First-principles data

In experiments on unstrained MoB (β, Cmcm), the band gap is 0 eV (metallic, no gap).
Task: estimate the MVS result for β-MoB (space group Cmcm) (+1.6% uniaxial strain along [010]).
Answer: calculated E$_{gap}$ 0.0 eV